Simulation summary

WSnTe3Se (space group C2/m) by optB88-vdW → density of states within about 0.4 eV of the Fermi energy 0.549 states/eV per atom
ZrTiS₂Se₂ (space group No. 164), neutral S-site vacancy, 24-atom cell by PBE+D3(BJ) (remark: doubtful) → density of states within about 0.4 eV of the Fermi energy 0.464 states/eV per atom